Calculated properties

rhombohedral CdLaPO (space group R-3m, No. 166) | r²SCAN shifted to the HSE06 gap | refractive index at 589 nm (E ⊥ c): 2.99 | refractive index along the c axis at 589 nm: 3.11
monoclinic MnLi4OF5 (space group C2/m, No. 12) | r²SCAN+U shifted to the HSE06 gap | principal refractive index at 589 nm (axis inclined 38° to c): 1.45 | refractive index for 589 nm light polarised at an angle of 17° to the a-axis: 1.52 | b-axis refractive index at 589 nm: 1.74
triclinic V6InSe8 (space group P-1, No. 2) | r²SCAN shifted to the HSE06 gap | principal refractive index at 589 nm (axis inclined 44° to c): 3.43 | refractive index at 589 nm in a direction 14° from the b axis: 3.87 | refractive index for 589 nm light polarised at an angle of 20° to the a-axis: 3.98
trigonal Ag3Fe(CN)6 (silver ferricyanide) (space group P-31m, No. 162) | r²SCAN shifted to the HSE06 gap | refractive index at 589 nm (E ⊥ c): 1.83 | refractive index along the c axis at 589 nm: 2.02